Relaxed structures from a DFT study of the aqueous oxidation of the Si-Si bond of SiH3-SiH3 (a cluster model of silicon) by Br2; 3 further explicit waters, one-step oxidation

They can include metastable forms and fragments. Learned potentials proposed many of the starting structures.

The reactants' complex (2 Br, 12 H, 3 O and 2 Si atoms, singlet), relaxed in B3LYP-D4 in a continuum of water:
19
pbc="F F F"
Si 1.53 1.84 -0.725
Si 1.426 0.964 1.451
Br -2.305 0.812 -0.66
Br -2.403 2.282 -2.519
O -2.131 -0.851 1.332
O -0.166 -2.53 0.266
O -0.011 -1.944 -2.44
H 0.973 0.887 -1.717
H 2.947 2.112 -1.085
H 0.771 3.114 -0.81
H 0.038 0.989 1.978
H 2.285 1.769 2.36
H 1.914 -0.442 1.47
H -1.888 -0.353 2.131
H -2.997 -1.243 1.53
H -0.833 -1.951 0.697
H 0.668 -2.328 0.717
H -0.054 -2.118 -1.47
H 0.236 -1.01 -2.508

The products' complex (2 Br, 12 H, 3 O and 2 Si atoms, singlet), relaxed in B3LYP-D4 in a continuum of water:
19
pbc="F F F"
Si 0.478 2.11 1.225
Si -2.601 -0.116 -0.743
Br -0.133 2.631 3.393
Br 1.269 1.34 -1.852
O 0.423 -2.3 0.294
O -1.068 -0.709 -1.051
O 2.585 -1.181 -0.22
H 0.478 0.64 1.213
H -0.576 2.73 0.408
H 1.808 2.722 1.076
H -2.606 0.699 0.495
H -3.05 0.712 -1.887
H -3.464 -1.304 -0.575
H -0.254 -1.707 -0.199
H 2.313 -0.398 -0.762
H 3.155 -1.715 -0.797
H -0.376 -0.065 -1.367
H 1.379 -1.863 0.103
H 0.24 -2.227 1.248
